1. cubic GaAs, complex of oxygen at the arsenic position and selenium at the arsenic position (OAs–SeAs), charge +1, spin 1/2, about Cs symmetry, nucleus: As with 4 Ga at 2.45 to 2.46 Å, 6.22 Å from the atom with the most spin, mean of 2 alike: DD-PBE0 on HSE06 geometries (remark: this charge is never the stable one; rough, as it's sensitive to the k-mesh) arsenic-75 quadrupolar coupling constant C$_Q$ -7.20 MHz
2. diamond (C), complex of a substitutional arsenic impurity and a carbon self-interstitial (As$_\text{C}$–C$_\text{i}$), charge +2, spin 1/2, about Cs symmetry, nucleus: As with 4 C at 1.78 to 1.82 Å, part of the defect, 2.35 Å from the atom with the most spin: DD-PBE0 on HSE06 geometries arsenic-75 quadrupolar coupling constant C$_Q$ 43.4 MHz, spin density integrated over the atom's Voronoi cell 0.018 electrons